Simulation summary

At the ωB97X-D3(BJ) level, the gas-phase protolysis IrH3F3 + H2 → IrH4F2 + HF (remark: a species has a lower, rearranged form) shows an Ir-H distance (new bond, first product) of 1.64 Å, a Mayer bond index for the Ir-H bond formed in the first product of 0.79 and a Hirshfeld partial charge on the Ir atom of the first product of 0.41 e.
According to ωB97X-D3(BJ), the exchange reaction IrCl(CO)3(g) + SiH(CH3)3(g) → IrH(CO)3(g) + SiCl(CH3)3(g) has an Ir-H distance (new bond, first product) of 1.65 Å, a Mayer bond index for the Ir-H bond formed in the first product of 0.78, a Hirshfeld partial charge on the Ir atom of the first product of -0.10 e, a length of the newly formed Si–Cl bond in the second product of 2.08 Å, a MBO of the newly formed Si–Cl bond in product 2 of 1.09 and a Hirshfeld partial charge q(Si) in the second product of 0.39 e.